Task: estimate the optPBE-vdW result for an antimony-on-cobalt substitution in L12 VCo3 (1 in 24).
Answer: near-Fermi-level density of states (DOS, window half-width ≈ 0.4 eV) 1.010 states/eV per atom

Q: What does r2SCAN+SOC give for a sulfur-on-arsenic substitution in Cu2HfAs2 (P-3m1) (1 in 18)?
A: The near-Fermi-level density of states (DOS, window half-width ≈ 0.4 eV) is 0.225 states/eV per atom.

Task: estimate the PBEsol result for a neutral rhodium antisite on the scandium site in Sc2Rh6B (Fm-3m) (36-atom cell).
Answer: near-Fermi-level density of states (DOS, window half-width ≈ 0.4 eV) 0.783 states/eV per atom

Q: What does PBEsol give for a neutral vacancy on the silicon sublattice (8-fold site) in C49 titanium disilicide (Cmcm) (30-atom cell)?
A: The near-Fermi-level density of states (DOS, window half-width ≈ 0.4 eV) is 0.331 states/eV per atom.